According to hybrid DFT (HSE06), Ag1 Hg1 Na1 Se1 Si1 Te3 (P1, no. 1) has a formation enthalpy of -0.39 eV atom⁻¹.
According to r2SCAN+D4, Ag1 Cl7 Cs1 Rb1 (I4̄m2, no. 119) has a formation enthalpy of -1.18 eV atom⁻¹.
At the RPA@PBEsol level, Co2 Ge3 Pt1 Ti3 (R32, no. 155) (remark: doubtful: it includes the strain energy of another functional's geometry) shows a formation enthalpy of -0.59 eV atom⁻¹.
At the DFT (r2SCAN) level, Hf1 N6 Zr5 (P6̄m2, no. 187) shows a formation enthalpy of -1.90 eV atom⁻¹.
According to PBEsol+D3, CaF₂ (calcium fluoride) (Pnnm, no. 58) has a formation enthalpy of -4.19 eV atom⁻¹. Experimentally, CaF2 (Fm-3m) has a formation enthalpy of -1228 kJ/mol (298 K).
At the vdW-DF2 level, Cu2 Sr1 Zr1 (P4/mmm, no. 123) shows a formation enthalpy of -0.13 eV atom⁻¹.
According to DFT (LDA), Ir2AuZn3 (Cmmm) has a formation enthalpy of -0.25 eV atom⁻¹.
At the hybrid DFT (HSE06) level, TiTa2Al4 (I4/mmm) shows a formation enthalpy of -0.28 eV atom⁻¹.
According to DFT (r2SCAN), Ag5 Ca1 In1 (I4̄m2, no. 119) has a formation enthalpy of -0.19 eV atom⁻¹.
At the DFT (PBEsol) level, AgBSiO4 (I-4) shows a formation enthalpy of -2.11 eV atom⁻¹.
According to rVV10, Li2HfBr6 (P-31m) has a formation enthalpy of -1.76 eV atom⁻¹.
According to MS0, Lu4 O9 Sr3 (R32, no. 155) (remark: doubtful: it includes the strain energy of another functional's geometry) has a formation enthalpy of -3.39 eV atom⁻¹.
According to DFT (LDA), As1 Sc1 Se3 (P2₁/m, no. 11) has a formation enthalpy of -0.92 eV atom⁻¹.
According to LAK, Ta2Ti2CN3 (Pm) (remark: doubtful: it includes the strain energy of another functional's geometry) has a formation enthalpy of -1.10 eV atom⁻¹.
At the DFT (r2SCAN) level, Li3InAl2Se6 (I-4) shows a formation enthalpy of -1.19 eV atom⁻¹.
According to DFT (r2SCAN), LiZnH3 (R-3c) has a formation enthalpy of -0.12 eV atom⁻¹.
At the SCAN level, Ir6 Ru1 Ti1 (P4/mmm, no. 123) shows a formation enthalpy of -0.44 eV atom⁻¹.
According to DFT (PBEsol), Fr6H2Br3Cl (Cm) has a formation enthalpy of -1.25 eV atom⁻¹.
At the DFT (PBEsol) level, Cu2 O1 Se1 (Cc, no. 9) shows a formation enthalpy of -0.26 eV atom⁻¹.
At the DFT (r2SCAN) level, SrIn2O4 (Ama2) shows a formation enthalpy of -2.01 eV atom⁻¹.
At the DFT (PBEsol) level, Al1 Co3 In2 Ir3 Sc3 (Imm2, no. 44) shows a formation enthalpy of -0.55 eV atom⁻¹.
At the vdW-DF2 level, S3 Sn1 Te1 Zr1 (P3m1, no. 156) shows a formation enthalpy of -0.87 eV atom⁻¹.
At the AM05 level, Pd3 Ti2 (C2/m, no. 12) (remark: doubtful: it includes the strain energy of another functional's geometry) shows a formation enthalpy of -0.59 eV atom⁻¹.
According to WC, Au3 Ir1 (Pm3̄m, no. 221) has a formation enthalpy of 0.38 eV atom⁻¹.
According to RPA@r2SCAN, AlNbO₄ (aluminium niobate) (Pnc2, no. 30) has a formation enthalpy of -3.01 eV atom⁻¹.
According to PET-OMat-S (machine-learned potential), SrLa2Ag (P4mm) has a formation enthalpy of -0.11 eV atom⁻¹.
According to DFT (r2SCAN), Be1 Cd3 S4 (P4̄3m, no. 215) has a formation enthalpy of -0.88 eV atom⁻¹.
According to DFT (LDA), Li1 S1 Sb1 (P2₁/m, no. 11) (remark: doubtful: it includes the strain energy of another functional's geometry) has a formation enthalpy of -0.78 eV atom⁻¹.
At the rev-vdW-DF2 level, BeS (beryllium sulphide) (P3̄m1, no. 164) shows a formation enthalpy of -1.10 eV atom⁻¹. As measured, BeS (F-43m) has a formation enthalpy of -56.1 kcal/mol, or -1.22 eV/atom (298 K).
At the rVV10 level, Al1 As1 In5 P5 (P3m1, no. 156) shows a formation enthalpy of -0.26 eV atom⁻¹.
At the DFT (LDA) level, Ga1 La1 Mg1 Zn2 (I4̄m2, no. 119) shows a formation enthalpy of -0.38 eV atom⁻¹.
According to PET-OMat-S (machine-learned potential), Ag1 Au1 Ba1 Bi2 Ca1 (C2/m, no. 12) has a formation enthalpy of -0.65 eV atom⁻¹.